transition-state theory on RPBE//r²SCAN+rVV10 run on clean (111) surface of Al, reaction BH3 → BH2* + H* (dissociative adsorption), cell cross-section 1.10 nm² parallel to the surface (remark: r2SCAN+rVV10 missed its lab check on barriers) finished: log10 of the rate constant of crossing the barrier in s⁻¹ (from the adsorbed state, 100 °C) = -1.5, log10 of the rate constant of crossing the barrier in s⁻¹ (from the adsorbed state, 200 °C) = 1.6, log10 of the rate constant of crossing the barrier in s⁻¹ (from the adsorbed state, 300 °C) = 3.7, log10 of the rate constant of crossing the barrier in s⁻¹ (from the adsorbed state, 400 °C) = 5.2
HSE06 on r²SCAN geometries run on amorphous In-Ga oxide (In:Ga = 1:5), O atom (bonded to 2 In and 1 Ga; 2.75 Å from the defect) at an O vacancy (charge 0; the missing O was bonded to 3 Ga; nearest metals Ga at 1.5 Å, Ga at 2.0 Å, Ga at 2.1 Å, In at 3.5 Å and Ga at 3.7 Å) (remark: such values missed their lab check; a learned potential made the glass) finished: quadrupole coupling C_Q of ¹⁷O = 5.66 MHz